DD-RSH-CAM with spin-orbit coupling run on Zn(OH)2 (space group P212121) finished: calculated excess of the least direct gap over the band gap by DD-RSH-CAM = 0.01 eV
DD-RSH-CAM with spin-orbit coupling run on MgGaAlTe4 (space group I-4, No. 82) finished: calculated excess of the least direct gap over the band gap by DD-RSH-CAM = 0.29 eV
DD-RSH-CAM run on beta-berlinite (aluminum orthophosphate) finished: calculated excess of the least direct gap over the band gap by DD-RSH-CAM = 0.01 eV
DD-RSH-CAM with spin-orbit coupling run on orthorhombic lanthanum scandate (space group Pnma, No. 62) finished: calculated excess of the least direct gap over the band gap by DD-RSH-CAM = 0.00 eV